| Formula | Symmetry | System | Functional | Result |
|---|---|---|---|---|
| MoSiC2 | P63mc | at 6 GPa | DFT (PBE) | atomic volume 11.4 Å³/atom |
| strontium nickel oxide Sr2Ni2O5 | Pbam | - | PBE+U | maximum atom-resolved spin moment 1.470 μB |
| tungsten cobalt nickel silicide WCo2Ni2Si7 | R3m | -1% (0001) biaxial strain | DFT (PBEsol) | near-Fermi-level density of states (DOS, window half-width ≈ 0.4 eV) 0.324 states/eV per atom; energy relative to the unstrained structure 2.812 meV/atom; avg. in-plane stress (+ = tension) -3.380 GPa |
| Co4Al3Fe intermetallic | P4/mmm | +1% (100) biaxial strain | MACE-MPA-0 (machine-learned potential) | atomic volume 11.8 Å³/atom |
| NbMoCN | P3m1 | - | MACE-MPA-0 (machine-learned potential) | elastic constant C44 117.5 GPa; ν (Hill average) 0.329; longitudinal wave velocity of the polycrystalline aggregate 7.776 km s⁻¹; transverse sound velocity v_t of the polycrystalline aggregate 3.928 km s⁻¹; elastic-constant Debye temperature T_D 593.6 K |
| TiSnS4 | Imma | +0.5% uniaxial strain along [001] | DFT (PBE) | unit cell dimension a 6.973 Å; unit-cell parameter b 7.421 Å; unit cell dimension c 10.44 Å; ρ 3.626 g cm⁻³; mean NN distance 2.482 Å; min. Sn–1NN distance 2.571 Å |
| AlBN2 | P3m1 | -1.5% (0001) biaxial strain | PET-OMat-S (machine-learned potential) | energy relative to the unstrained structure 7.235 meV/atom; avg. in-plane stress (+ = tension) -9.603 GPa |
| ThCr2Si2-type PrCo2Si2 | - | -1.6% (001) biaxial strain | DFT (PBE) | calculated bandgap 0.00 eV |